{"compound": "ordered Sn₁.₅Ge₁.₅As₄", "space_group": "R3, No. 146", "system": "uniaxially strained by -3% along [0001]", "method": "DFT-LDA", "calculated E_gap [eV]": 0.0}